Computed values

L12 TiRh₃, under uniaxial strain of +1.5% in the [111] direction; r2SCAN meta-GGA; N(E) within ~0.2 eV of EF 0.865 states/eV per atom; Fermi velocity averaged over the Fermi surface 4.263 10⁵ m/s; E_strain 4.226 meV atom⁻¹; uniaxial stress (+ tensile, − compressive) 6.347 GPa